Crystal  Symmetry  Case  Functional  Remark  Result
ordered Nb₀.₂₅Ta₀.₇₅  No. 71  at 8 GPa  rSCAN  -  electronic density of states near the Fermi level (within about 0.2 eV) 1.245 states/eV per atom; average Fermi velocity 4.767 10⁵ m/s
RuTa₂  No. 164  -  AM05  -  electronic density of states near the Fermi level (within about 0.2 eV) 0.408 states/eV per atom
BiCsNa₂  No. 59  -  GGA-PBEsol  -  electronic density of states near the Fermi level (within about 0.2 eV) 0.141 states/eV per atom; G_VRH 5.94 GPa; isotropic Young's modulus in the Voigt–Reuss–Hill (VRH) scheme 15.15 GPa; Poisson's ratio ν_H in the Hill approximation 0.274; aggregate compressional wave velocity V_P 2.176 km s⁻¹; transverse elastic wave velocity in the polycrystal 1.214 km s⁻¹
Sc3Ir2Ni  Cmmm  -  GGA-PBEsol  -  electronic density of states near the Fermi level (within about 0.2 eV) 0.473 states/eV per atom; G_VRH 56.21 GPa; isotropic Young's modulus in the Voigt–Reuss–Hill (VRH) scheme 150.8 GPa; Drude plasma energy ħω_p averaged over directions 4.791 eV; ⟨ρλ⟩ (orientational average) 12.82 10⁻¹⁶ Ω m²; Poisson's ratio ν_H in the Hill approximation 0.341
Ag₃Ni  No. 139  -  HSE  -  electronic density of states near the Fermi level (within about 0.2 eV) 0.305 states/eV per atom; average Fermi velocity 9.406 10⁵ m/s
Al₄Ru₃Zn  No. 47  -  HSEsol  -  electronic density of states near the Fermi level (within about 0.2 eV) 0.251 states/eV per atom
InAl3N2As2  P3m1  +1% biaxial strain in the (11-20) plane  HSE  -  electronic density of states near the Fermi level (within about 0.2 eV) 0.051 states/eV per atom
AuPtY₂  No. 38  -  LDA (VWN)  -  electronic density of states near the Fermi level (within about 0.2 eV) 0.639 states/eV per atom; average Fermi velocity 4.393 10⁵ m/s
Fe₄PdTa  No. 216  -  GGA-PBEsol  -  electronic density of states near the Fermi level (within about 0.2 eV) 1.028 states/eV per atom; electron spin polarization in an energy window around E_F -24.81 %; G_VRH 119.8 GPa; isotropic Young's modulus in the Voigt–Reuss–Hill (VRH) scheme 306.1 GPa; elastic constant C11 361.3 GPa; elastic constant C12 164.3 GPa
IrTi₃  No. 225  -  HSE  doubtful: the cells may be in different spin or electronic states, so their differences needn't come from the stated change  electronic density of states near the Fermi level (within about 0.2 eV) 1.184 states/eV per atom; average Fermi velocity 3.602 10⁵ m/s
Au₂InPd  No. 139  -  AM05  -  electronic density of states near the Fermi level (within about 0.2 eV) 0.349 states/eV per atom; average Fermi velocity 10.22 10⁵ m/s
CoFeS₂  No. 115  -  DFT-LDA  -  electronic density of states near the Fermi level (within about 0.2 eV) 0.411 states/eV per atom; average Fermi velocity 3.887 10⁵ m/s
CuIn₂Pt₃  No. 164  on the lattice of Pt3Ag2Cu  r²SCAN+SOC  -  electronic density of states near the Fermi level (within about 0.2 eV) 0.508 states/eV per atom
B8 AlAs  -  +1% uniaxial strain along [0001]  GGA-PBEsol  -  electronic density of states near the Fermi level (within about 0.2 eV) 0.223 states/eV per atom; average Fermi velocity 6.238 10⁵ m/s; energy difference ΔE with respect to the unstrained lattice 0.375 meV/atom; stress along the uniaxial loading direction (positive for tension) 1.030 GPa
GeHfLa  No. 129  -  GGA-PBEsol  -  electronic density of states near the Fermi level (within about 0.2 eV) 1.234 states/eV per atom; elastic constant C11 108.9 GPa; elastic constant C12 63.56 GPa; elastic constant C13 48.81 GPa; elastic constant C33 105.0 GPa; elastic constant C44 -3.26 GPa
ZnMgPtSb  F-43m  on the lattice of LiMgPtSb  N12-SX  -  electronic density of states near the Fermi level (within about 0.2 eV) 0.402 states/eV per atom; average Fermi velocity 9.344 10⁵ m/s
FeRhZr₂  No. 123  -  r²SCAN  -  electronic density of states near the Fermi level (within about 0.2 eV) 0.583 states/eV per atom; average Fermi velocity 4.184 10⁵ m/s; electron spin polarization in an energy window around E_F 36.41 %; highest spin magnetic moment among all atomic sites 1.786 Bohr magnetons
Au₂GeSb  No. 166  -  optB88-vdW  -  electronic density of states near the Fermi level (within about 0.2 eV) 0.443 states/eV per atom; average Fermi velocity 10.43 10⁵ m/s
rocksalt InSe  -  +2.25% biaxial strain in the (001) plane  optB88-vdW  -  electronic density of states near the Fermi level (within about 0.2 eV) 0.505 states/eV per atom; average Fermi velocity 7.843 10⁵ m/s
ordered Nb₃Al₀.₅Ga₀.₅  No. 200  -  HSE  -  electronic density of states near the Fermi level (within about 0.2 eV) 1.011 states/eV per atom
CoRh  No. 38  -  GGA-PBEsol  doubtful  electronic density of states near the Fermi level (within about 0.2 eV) 1.432 states/eV per atom; highest spin magnetic moment among all atomic sites 1.746 Bohr magnetons
AsRu₂SiY  No. 107  -  MN15-L  -  electronic density of states near the Fermi level (within about 0.2 eV) 0.328 states/eV per atom
C₅Si₃Zr₂  No. 119  on the lattice of Ti2Si3C5  BEEF-vdW  -  electronic density of states near the Fermi level (within about 0.2 eV) 0.104 states/eV per atom
C₂PbSi₅  No. 8  -  r²SCAN+SOC  -  electronic density of states near the Fermi level (within about 0.2 eV) 0.264 states/eV per atom
Au4SnSiBi4  Pm  +1.5% biaxial strain in the (001) plane, other dimensions held  OFR2  -  electronic density of states near the Fermi level (within about 0.2 eV) 0.469 states/eV per atom
Ga₂LaMn₂  No. 139  -  WC  not the ground state  electronic density of states near the Fermi level (within about 0.2 eV) 1.045 states/eV per atom; electron spin polarization in an energy window around E_F -15.59 %; highest spin magnetic moment among all atomic sites 3.238 Bohr magnetons
CuFe₂RuSi₄Sr₂  No. 21  -  r²SCAN  -  electronic density of states near the Fermi level (within about 0.2 eV) 0.531 states/eV per atom; electron spin polarization in an energy window around E_F -25.17 %; highest spin magnetic moment among all atomic sites 2.519 Bohr magnetons
ordered W₀.₅Mo₀.₅Co  No. 65  on the lattice of TaMoCo2  r²SCAN  -  electronic density of states near the Fermi level (within about 0.2 eV) 0.631 states/eV per atom; average Fermi velocity 4.502 10⁵ m/s; highest spin magnetic moment among all atomic sites 0.000 Bohr magnetons; Drude plasma energy ħω_p averaged over directions 6.202 eV; ⟨ρλ⟩ (orientational average) 7.915 10⁻¹⁶ Ω m²
Al₃Ca₃Ga₂Zn  No. 189  on the lattice of Ca3ZnAl3Sn2  r²SCAN  -  electronic density of states near the Fermi level (within about 0.2 eV) 0.443 states/eV per atom
CaC2-type C₂Y  -  -  GGA-PBEsol  -  electronic density of states near the Fermi level (within about 0.2 eV) 0.253 states/eV per atom; average Fermi velocity 9.392 10⁵ m/s
AuZn4  I4/mmm  -  GGA-PBEsol  -  electronic density of states near the Fermi level (within about 0.2 eV) 0.241 states/eV per atom
ordered Sn₀.₂₅Si₀.₇₅  No. 160  on the lattice of GeSi3  GGA-PBEsol  -  electronic density of states near the Fermi level (within about 0.2 eV) 0.094 states/eV per atom